We ran ωB97M-V//r2SCAN+rVV10 on RuO4 adsorbed on a full inhibitor layer of butanoic acid (bound by nPrCOOH + OH* → C4H7O2* + H2O; 0.7 per nm²) on methylated a-SiO2 representing SiOCH, with surface densities of 2.8 nm⁻² for Si-CH3 and 1.4 nm⁻² for OH (1.45 nm² of surface per supercell) (remark: not checked against measurements; one patch of a glass that a learned potential made; the slab may have a lower form) and found that its energy of molecular adsorption, with negative values meaning bound is -0.43 eV.